Computed values

formula; symmetry; system; method; result
GeC; P3m1; -3% biaxial strain in the (0001) plane; DFT (PBEsol); calculated direct gap Eg,dir 3.435 eV
HfNbO4; P4/mmm, No. 123; -; MACE-MPA-0 (machine-learned potential); V/N 11 Å^3/atom